Computed values

B3LYP-D4/C-PCM run on third intermediate in the aqueous cleavage of the Si-O bond of Si(NH2)3-OSiH3 (a cluster model of silicon oxynitride) by HF, 3 further explicit waters, etchant at 1 mol/L, associative path; at this point: adduct finished: Si–O distance to the leaving group = 1.756 Å, interatomic distance between Si and F in the new bond = 1.732 Å, angle θ between the newly formed bond and the bond to the leaving group (LG) = 90 deg
transition-state theory with Eckart tunneling on r²SCAN-D4//ωB97X-D3(BJ) (ωB97X-V for some structures) run on ligand redistribution MoF₆(g) + AlCl₃(g) → MoClF₅(g) + AlCl₂F(g) (remark: not checked against measurements; overstated, as the saddle lies below the reactants) finished: log₁₀[k_∞(100 °C)/(cm³ molec⁻¹ s⁻¹)] = -13.9, log₁₀[k_∞(200 °C)/(cm³ molec⁻¹ s⁻¹)] = -14.0, log₁₀[k_∞(300 °C)/(cm³ molec⁻¹ s⁻¹)] = -14.0, log₁₀[k_∞(400 °C)/(cm³ molec⁻¹ s⁻¹)] = -14.0
B2GP-PLYP-D3(BJ)//ωB97X-D3(BJ) run on dissociative attachment process e + CH₂BrI → H + CHBrI⁻ in the gas phase (remark: not checked against measurements) finished: thermochemical onset at 0 K = 2.30 eV
DFT-LDA run on wurtzite GaN with 8.33% Nd on the cation sublattice, fully relaxed, single Ga₄₄Nd₄N₄₈ SQS (remark: not checked against measurements) finished: thickness-mode electromechanical coupling coefficient kt² = 2.9 %
HSE06 on r²SCAN geometries run on amorphous InGaZnO4, O atom (bonded to 1 In, 1 Ga and 2 Zn; 2.64 Å from the defect) at interstitial H (charge -1; as a hydroxyl; nearest metals Ga at 2.3 Å, Ga at 2.4 Å, Zn at 2.4 Å, In at 2.6 Å and Zn at 2.7 Å) (remark: such values missed their lab check; a learned potential made the glass; it may ionize in a larger cell; metals trap two of the electrons, and in HSE06 such forms are almost never as stable as charge +1; includes a lasting rearrangement of the glass) finished: electric quadrupole coupling constant C_Q of the O-17 nucleus = 3.16 MHz
GGA-PBEsol run on monoclinic P21/c HfO₂ co-doped with Y (12.5%) and Ta (12.5%) on the cation sublattice, fully relaxed, single Hf₂₄Y₄Ta₄O₆₄ SQS (remark: not checked against measurements) finished: shortest lattice parameter of the pseudocubic cell = 5.114 Å, middle pseudocubic lattice parameter = 5.199 Å, max(a_pc, b_pc, c_pc) = 5.280 Å
scalar-relativistic ωB97M-V run on isolated neutral H–Sr atom pair, lowest electronic state found, head-on collision, vs. center-of-mass energy (remark: not checked against measurements) finished: distance of closest approach at 1000 eV = 0.1773 Å, distance of closest approach at 3000 eV = 0.0933 Å
LAK on r²SCAN geometries run on In₂O₃ (amorphous), In atom (bonded to 6 O; 3.16 Å from the defect) at interstitial H (charge -1; as H on metal; nearest metals In at 1.8 Å, In at 2.0 Å, In at 2.8 Å, In at 3.2 Å and In at 3.3 Å) (remark: such values missed their lab check, which had only other elements; a learned potential made the glass; usually not the lowest form at this charge) finished: ¹¹⁵In NQCC (C_Q) = -276 MHz